compound; symmetry; theory; incompressibility [GPa]
monoclinic Lu2Sn2O7; C2/m; DFT-HSE06; 125
triclinic Ag2InAlS2Se2; P1; HISS; 59